First-principles data

| crystal | symmetry | system | method | nearest-neighbour Er–As distance, charge state 0 [angstrom] | off-center displacement of Er (charge state 0) [angstrom] |
|---|---|---|---|---|---|
| Al4 As1 Sb3 | #215 | substitutional erbium impurity at the aluminum site, an ordered alloy | DD-RSH-CAM | 2.75 | 0.19 |